Mg3Au2Sn [P4/mmm], (100) surface, ending in half a plane of Au2Sn over 3 Mg by DFT (r2SCAN) => surface relaxation Δz of the outer Sn atoms (relative to the slab center, outward positive) -0.34 Å, surface relaxation Δz of the outer Au atoms (relative to the slab center, outward positive) -0.13 Å
Fe2TiO5(100) surface [Cmcm, #63], terminated by half a plane of Fe2TiO5 over Fe2TiO5 by r2SCAN+U => surface relaxation Δz of the outer Ti atoms (relative to the slab center, outward positive) -0.13 Å, surface relaxation Δz of the outer Fe atoms (relative to the slab center, outward positive) -0.05 Å
Nb5GaSb2 [I4/mcm], (100) surface, ending in Nb over Sb by DFT (r2SCAN) => surface relaxation Δz of the outer Nb atoms (relative to the slab center, outward positive) -0.43 Å
MgTi3N4(110) surface [Cmmm, #65], terminated by half a plane of MgTi over 2 N by DFT (r2SCAN) => surface relaxation Δz of the outer Ti atoms (relative to the slab center, outward positive) -0.31 Å, surface relaxation Δz of the outer Mg atoms (relative to the slab center, outward positive) -0.04 Å
ScRh2Ge(001) surface [I4/mmm, #139], terminated by half a plane of ScGe over 2 Rh by DFT (r2SCAN) => surface relaxation Δz of the outer Sc atoms (relative to the slab center, outward positive) -0.26 Å, surface relaxation Δz of the outer Ge atoms (relative to the slab center, outward positive) -0.38 Å
La6OsI10(001) surface [P-1, #2], terminated by I over I and I by r2SCAN+rVV10 => surface relaxation Δz of the outer I atoms (relative to the slab center, outward positive) 0.00 Å
CoAl6(111) surface [Cmcm, #63], terminated by Al over Al, Al and Al by DFT (r2SCAN) => surface relaxation Δz of the outer Al atoms (relative to the slab center, outward positive) -0.17 Å
NdRh3Si2(101) surface [Imma, #74], terminated by half a plane of Rh over 2 Si by DFT (r2SCAN) => surface relaxation Δz of the outer Rh atoms (relative to the slab center, outward positive) -0.29 Å
GaAlP2 [I-42d], (110) surface, ending in GaAlP2 over GaAlP2 by DFT (r2SCAN) => surface relaxation Δz of the outer P atoms (relative to the slab center, outward positive) 0.18 Å, surface relaxation Δz of the outer Ga atoms (relative to the slab center, outward positive) -0.42 Å, surface relaxation Δz of the outer Al atoms (relative to the slab center, outward positive) -0.43 Å
TmCd3(010) surface [Cmcm, #63], terminated by Cd over Tm by DFT (r2SCAN) => surface relaxation Δz of the outer Cd atoms (relative to the slab center, outward positive) -0.09 Å
MnFe(BO3)2(102) surface [P-1, #2], terminated by O over O and MnFeB2O2 by r2SCAN+U => surface relaxation Δz of the outer O atoms (relative to the slab center, outward positive) -0.10 Å
SrCl2·2H2O(100) surface [C2/c, #15], terminated by H over Cl by r2SCAN+rVV10 => surface relaxation Δz of the outer H atoms (relative to the slab center, outward positive) 0.04 Å